Simulation summary

When S-site C (site 2 of 2) in Y6SbP2S3 [P-1, No. 2] (sublattice concentration 1/9) is calculated with r2SCAN, the density of states within about 0.4 eV of the Fermi energy is 0.270 states/eV per atom.
We ran LDA (VWN) on a neutral Ag vacancy defect in Mo3Ag [Cmmm, No. 65] (36-site supercell) and found that its density of states within about 0.4 eV of the Fermi energy is 0.736 states/eV per atom.